Simulation summary

RePdP2 (space group P-3m1) by r2SCAN+rVV10 -> volume 14.5 Å³/atom
CoZr2Ta2N6 (space group Pmmn) by DFT (r2SCAN) -> volume 11.0 Å³/atom